Calculated properties

anatase TiO2 (I4_1/amd), Ni interstitial defect (Ni_{i}) by HSE06 (remark: a lower state may be missing; this method missed its lab check on levels) => zero phonon line (electron capture at charge +3) 2.10 eV, relaxation energy (electron capture at charge +3) 1.41 eV, mean phonon energy (electron capture at charge +3) 77 meV, lower bound on the Huang Rhys factor (electron capture at charge +3) 18.3, classical barrier to nonradiative capture (electron capture at charge +3) 0.08 eV
A-La2O3, Ag interstitial defect (Ag_{i}) by HSE06 (remark: a lower state may be missing; this method missed its lab check on levels) => zero phonon line (electron capture at charge +2) 4.50 eV, relaxation energy (electron capture at charge +2) 1.05 eV, mean phonon energy (electron capture at charge +2) 54 meV, lower bound on the Huang Rhys factor (electron capture at charge +2) 19.6, classical barrier to nonradiative capture (electron capture at charge +2) 2.82 eV, emission peak if radiative (electron capture at charge +2) 3.45 eV
AlN, C interstitial defect (C_{i}) by HSE06 (remark: a lower state may be missing; this method missed its lab check on levels) => zero phonon line (hole capture at charge 0) 2.85 eV, relaxation energy (hole capture at charge 0) 1.24 eV, mean phonon energy (hole capture at charge 0) 107 meV, lower bound on the Huang Rhys factor (hole capture at charge 0) 11.6, classical barrier to nonradiative capture (hole capture at charge 0) 0.53 eV, emission peak if radiative (hole capture at charge 0) 1.61 eV
As2Se3 (C2/m), W interstitial defect (W_{i}) by r²SCAN+rVV10 with HSE06 band edges (remark: a lower state may be missing; this method missed its lab check on levels) => zero phonon line (hole capture at charge 0) 0.58 eV, relaxation energy (hole capture at charge 0) 0.18 eV, mean phonon energy (hole capture at charge 0) 18 meV, lower bound on the Huang Rhys factor (hole capture at charge 0) 9.9, classical barrier to nonradiative capture (hole capture at charge 0) 0.22 eV, emission width at 300 K (hole capture at charge 0) 0.23 eV
Cu2O (Pn-3m), Mg-for-Cu substitution (MgCu) by HSE06 (remark: this method missed its lab check on levels) => zero phonon line (hole capture at charge 0) 1.59 eV, relaxation energy (hole capture at charge 0) 0.06 eV, emission peak if radiative (hole capture at charge 0) 1.53 eV, emission width at 300 K (hole capture at charge 0) 0.13 eV
ScAl7N8 (Cm), Ta on Al's site, an ordered alloy, on the 2a site with 4 N neighbours at a mean 1.91 Å by DD-RSH-CAM => zero phonon line (hole capture at charge +1) 3.76 eV, relaxation energy (hole capture at charge +1) 0.84 eV, mean phonon energy (hole capture at charge +1) 83 meV, lower bound on the Huang Rhys factor (hole capture at charge +1) 10.1, classical barrier to nonradiative capture (hole capture at charge +1) 2.55 eV, emission peak if radiative (hole capture at charge +1) 2.92 eV
CuAu-ordered GaAlAs2 (P-4m2), Pb-for-Ga substitution (PbGa), alloy with an ordered atomic arrangement by r²SCAN with HSE06 band edges (remark: this method missed its lab check on levels) => zero phonon line (hole capture at charge 0) 1.26 eV, relaxation energy (hole capture at charge 0) 0.19 eV, mean phonon energy (hole capture at charge 0) 26 meV, lower bound on the Huang Rhys factor (hole capture at charge 0) 7.1, classical barrier to nonradiative capture (hole capture at charge 0) 1.56 eV, emission width at 300 K (hole capture at charge 0) 0.24 eV
2H-MoTe2 (P6_3/mmc), Y-for-Mo substitution (YMo) by HSE06 (remark: the carriers may be the host's own; not checked against measurements) => zero phonon line (electron capture at charge 0) 0.80 eV, relaxation energy (electron capture at charge 0) 0.04 eV, emission peak if radiative (electron capture at charge 0) 0.76 eV, emission width at 300 K (electron capture at charge 0) 0.11 eV
diamond-cubic Ge (Fd-3m), Sr on Ge's site by HSE06 (remark: an unsure finite-size correction; not converged with the cell's size; a charge may not be stable; this method missed its lab check on levels) => zero phonon line (electron capture at charge -1) 0.41 eV
GeSi3 (P-4m2), La-for-Si substitution (LaSi), at the 2g position of the ordered alloy, a site surrounded by 2 Si and 2 Ge atoms at 2.38 Å on average by HSE06 (remark: a charge may not be stable; this method missed its lab check on levels) => zero phonon line (hole capture at charge -1) 0.50 eV, relaxation energy (hole capture at charge -1) 0.14 eV, mean phonon energy (hole capture at charge -1) 22 meV, classical barrier to nonradiative capture (hole capture at charge -1) 0.25 eV, emission peak if radiative (hole capture at charge -1) 0.36 eV, emission width at 300 K (hole capture at charge -1) 0.20 eV
Si, Mo interstitial defect (Mo_{i}) by r²SCAN with HSE06 band edges (remark: a lower state may be missing) => zero phonon line (electron capture at charge +1) 0.77 eV, relaxation energy (electron capture at charge +1) 0.08 eV, mean phonon energy (electron capture at charge +1) 38 meV, lower bound on the Huang Rhys factor (electron capture at charge +1) 2.1, classical barrier to nonradiative capture (electron capture at charge +1) 1.48 eV, emission width at 300 K (electron capture at charge +1) 0.17 eV
2H-WS2 (P6_3/mmc), Cd-for-W substitution (CdW) by HSE06 => zero phonon line (hole capture at charge -2) 1.11 eV, relaxation energy (hole capture at charge -2) 0.05 eV, emission peak if radiative (hole capture at charge -2) 1.06 eV, emission width at 300 K (hole capture at charge -2) 0.12 eV
3R-MoS2, B-for-Mo substitution (BMo) by HSE06 (remark: not checked against measurements) => zero phonon line (electron capture at charge 0) 1.11 eV, relaxation energy (electron capture at charge 0) 0.09 eV, mean phonon energy (electron capture at charge 0) 29 meV, lower bound on the Huang Rhys factor (electron capture at charge 0) 3.0, classical barrier to nonradiative capture (electron capture at charge 0) 2.95 eV, emission peak if radiative (electron capture at charge 0) 1.02 eV
C-type Sc2O3, Ti-for-Sc substitution (TiSc), at the 8a Wyckoff position with 6 O nearest neighbours, average distance 2.12 Å by HSE06 (remark: this method missed its lab check on levels) => zero phonon line (hole capture at charge 0) 3.71 eV, relaxation energy (hole capture at charge 0) 1.18 eV, mean phonon energy (hole capture at charge 0) 72 meV, lower bound on the Huang Rhys factor (hole capture at charge 0) 16.3, classical barrier to nonradiative capture (hole capture at charge 0) 1.36 eV, emission peak if radiative (hole capture at charge 0) 2.53 eV
3C-SiC, Be-for-Si substitution (BeSi) by r²SCAN with HSE06 band edges => zero phonon line (hole capture at charge -2) 1.43 eV, relaxation energy (hole capture at charge -2) 0.30 eV, mean phonon energy (hole capture at charge -2) 55 meV, lower bound on the Huang Rhys factor (hole capture at charge -2) 5.4, classical barrier to nonradiative capture (hole capture at charge -2) 1.08 eV, emission width at 300 K (hole capture at charge -2) 0.34 eV
rutile SnO2 (P42/mnm), Co on Sn's site by DD-RSH-CAM (remark: this method missed its lab check on levels) => zero phonon line (electron capture at charge 0) 2.13 eV, relaxation energy (electron capture at charge 0) 1.33 eV, mean phonon energy (electron capture at charge 0) 50 meV, lower bound on the Huang Rhys factor (electron capture at charge 0) 26.6, classical barrier to nonradiative capture (electron capture at charge 0) 0.12 eV, emission peak if radiative (electron capture at charge 0) 0.79 eV
h-BN, Mo-for-B substitution (MoB) by DD-RSH-CAM => zero phonon line (hole capture at charge 0) 3.53 eV, relaxation energy (hole capture at charge 0) 0.97 eV, mean phonon energy (hole capture at charge 0) 86 meV, classical barrier to nonradiative capture (hole capture at charge 0) 1.70 eV, emission peak if radiative (hole capture at charge 0) 2.56 eV, emission width at 300 K (hole capture at charge 0) 0.70 eV
rhombohedral GeTe, Si interstitial defect (Si_{i}) by DD-RSH-CAM (remark: a lower state may be missing; may be too deep; a charge may not be stable; the guest may have taken a host atom's site; this method missed its lab check on levels) => zero phonon line (electron capture at charge +2) 0.40 eV, relaxation energy (electron capture at charge +2) 0.35 eV
HfZrO4 (Cmmm), Ge-for-Hf substitution (GeHf) by DD-RSH-CAM => zero phonon line (electron capture at charge +1) 4.97 eV, relaxation energy (electron capture at charge +1) 1.64 eV, mean phonon energy (electron capture at charge +1) 52 meV, lower bound on the Huang Rhys factor (electron capture at charge +1) 31.6, classical barrier to nonradiative capture (electron capture at charge +1) 1.69 eV, emission peak if radiative (electron capture at charge +1) 3.33 eV
ZnInGaO4 (R3m), Ce-for-Ga substitution (CeGa) by HSE06 (remark: not checked against measurements) => zero phonon line (hole capture at charge 0) 2.77 eV, relaxation energy (hole capture at charge 0) 0.98 eV, mean phonon energy (hole capture at charge 0) 75 meV, lower bound on the Huang Rhys factor (hole capture at charge 0) 13.1, classical barrier to nonradiative capture (hole capture at charge 0) 0.81 eV, emission peak if radiative (hole capture at charge 0) 1.78 eV
sinoite (Si2ON2), W interstitial defect (W_{i}) by r²SCAN with HSE06 band edges (remark: a lower state may be missing; a charge may not be stable) => zero phonon line (electron capture at charge +1) 3.49 eV, relaxation energy (electron capture at charge +1) 1.40 eV, mean phonon energy (electron capture at charge +1) 53 meV, lower bound on the Huang Rhys factor (electron capture at charge +1) 26.5, classical barrier to nonradiative capture (electron capture at charge +1) 0.77 eV, emission width at 300 K (electron capture at charge +1) 0.73 eV
β-Ga2O3, Ta-for-Ga substitution (TaGa), 4i lattice site, nearest-neighbour shell of 6 O atoms, mean separation 2.00 Å by HSE06 (remark: a lower state may be missing) => zero phonon line (hole capture at charge +1) 3.83 eV, relaxation energy (hole capture at charge +1) 1.03 eV, mean phonon energy (hole capture at charge +1) 74 meV, lower bound on the Huang Rhys factor (hole capture at charge +1) 14.0, classical barrier to nonradiative capture (hole capture at charge +1) 1.90 eV, emission peak if radiative (hole capture at charge +1) 2.80 eV
AlAs, Zn interstitial defect (Zn_{i}) by r²SCAN with HSE06 band edges (remark: a lower state may be missing) => zero phonon line (hole capture at charge 0) 1.24 eV, relaxation energy (hole capture at charge 0) 0.16 eV, mean phonon energy (hole capture at charge 0) 38 meV, lower bound on the Huang Rhys factor (hole capture at charge 0) 4.3, classical barrier to nonradiative capture (hole capture at charge 0) 1.78 eV, emission width at 300 K (hole capture at charge 0) 0.23 eV
2H-WSe2 (P6_3/mmc), H interstitial defect (H_{i}) by r²SCAN+rVV10 with HSE06 band edges (remark: not checked against measurements) => zero phonon line (hole capture at charge 0) 1.17 eV, relaxation energy (hole capture at charge 0) 0.19 eV, mean phonon energy (hole capture at charge 0) 27 meV, lower bound on the Huang Rhys factor (hole capture at charge 0) 6.9, classical barrier to nonradiative capture (hole capture at charge 0) 1.29 eV, emission width at 300 K (hole capture at charge 0) 0.24 eV